First-principles data

tetragonal Y-Sc-Cd compound YScCd (I4mm, no. 107) was studied in hybrid DFT (HSE06), where its formation energy from the elements equals -0.20 eV per atom.